First-principles data

compound  symmetry  system  theory  bulk modulus B0 [GPa]
Sr2InBi5  I4/mmm, No. 139  -  PET-OMat-S (machine-learned potential)  39
SrAgAs  P-6m2, No. 187  -  HSE06  52
Ru6In5Sn  Cmmm, No. 65  -  PET-OMat-S (machine-learned potential)  158
Ru3Ga2B2  Cmmm, No. 65  on the lattice of Ru3Al2B2  r2SCAN  266
MgGa2S2Se2  P1, No. 1  -  r2SCAN  41
RbBe4As3  P4/mmm, No. 123  on the lattice of CsBe4As3  PBEsol  40
WMoIrRh  Pmmm, No. 47  -  PET-OMat-S (machine-learned potential)  298
NbNi5  C2/m, No. 12  -  PBEsol  232
Y6ScAlN8  P2/m  -  PET-OMAD-S (machine-learned potential)  172
CuAlBr4  I-4, No. 82  -  r2SCAN  11
In7P5As2  I-4m2  -  PET-OMAD-S (machine-learned potential)  62
Mg5Zr4  I4/mmm, No. 139  -  PBEsol  59